According to r2SCAN meta-GGA, Y2AuIn8 (P4/mmm) has a unscreened plasma energy of free electrons of 4.78 eV, a least unscreened plasma energy over polarisations of 3.74 eV, a lowest plasmon of 11.89 eV, a plasmonic quality −ε1/ε2 at 633 nm of 0.56, a sunlight absorbed by an opaque piece of 29 % and a daylight through a 10 nm film of 17 %.
At the r²SCAN+rVV10 level, BaSeS2 (C2/c) shows a mean electron mass of 0.44 m_e.
At the r2SCAN meta-GGA level, Hf2Al6Si (C2/m) shows a unscreened plasma energy of free electrons of 4.59 eV, a least unscreened plasma energy over polarisations of 3.78 eV, a lowest plasmon of 17.17 eV, a plasmonic quality −ε1/ε2 at 633 nm of 0.11, a sunlight absorbed by an opaque piece of 35 % and a daylight through a 10 nm film of 14 %.
At the r²SCAN+rVV10 level, RbNa2InBr6 (R3) shows a mean electron mass of 0.79 m_e.
At the r2SCAN meta-GGA level, BaSrW2O8 (I-4m2) shows an energy above hull of 58 meV/atom, a cohesive energy of 6.37 eV/atom, a density of 5.50 g/cm³ and a formation energy with spin-orbit coupling of -2.816 eV/atom.
According to r2SCAN meta-GGA, Sr7YbIr2O12 (R32) has an electrons per atom (filled shells, Yb 5d) of 1.2, a band centre from the Fermi level (filled shells, Yb 5d) of -4.04 eV, an electrons per atom (filled shells, Yb 4f) of 13.2, a band centre from the Fermi level (filled shells, Yb 4f) of -1.35 eV, an electrons per atom (filled shells, Ir 5d) of 6.9 and a band centre from the Fermi level (filled shells, Ir 5d) of -3.17 eV.
At the r2SCAN meta-GGA level, Nb4AlC2 (Cmcm) shows a field gradient Vzz (Al) of -0.38 ×10²¹ V/m², a field gradient's asymmetry (Al) of 0.27, a quadrupole coupling size (Al) of 1.36 MHz, a highest NQR line (Al) of 0.402 MHz, a field gradient Vzz (C) of -0.62 ×10²¹ V/m² and a field gradient's asymmetry (C) of 0.11.
According to r²SCAN+rVV10, RbNa2LaBr6 (R3) has a calculated least direct gap of 4.38 eV.